First-principles data

At the PBEsol level, a neutral gold-on-zinc antisite (AuZn) (5-fold site) in tetragonal GaZn3Au4Ba2 (space group P-4m2) (30-atom cell) shows a density of electronic states g(E) within roughly 0.4 eV on either side of the Fermi level of 0.457 states/eV per atom.

At the MS1 level, rhombohedral CuSr2Ba(11-20) surface (space group R-3m) (4.3 Å film) shows a vacuum work function of 2.4 eV.

According to PBEsol, the (001) surface of Y6AuAg5 (space group P2/m) (15.2 Å film) has a vacuum work function of 3.4 eV.

According to SevenNet-l3i5 (machine-learned potential), orthorhombic PdScSi(001) surface (space group Pnma) (14.9 Å film) has an E_surf of 1.6 J m-2.

At the PET-OMAD-S (machine-learned potential) level, a neutral C vacancy (next to 4 Nb and 2 Ta) in TiNb4TaC6 (space group P1) (36-atom cell, from the pure elements) shows a defect formation energy of 0.1 eV.

At the optB88-vdW level, monoclinic Pd3Ni5B4 (space group Cm) (remark: doubtful: it includes the strain energy of another functional's geometry) shows a mixing enthalpy with respect to Pnnm Pd2B and Pnnm Ni2B of 74.22 meV atom⁻¹.

According to r2SCAN, trigonal TiNb3C2Ge2(11-20) surface (space group P3m1) (4.7 Å film) has an E_surf of 2.3 J m-2.

According to LDA, monoclinic potassium hexafluoroarsenate(001) surface (space group C2/m) (4.2 Å film) has a valence band maximum below the vacuum level of 9.6 eV.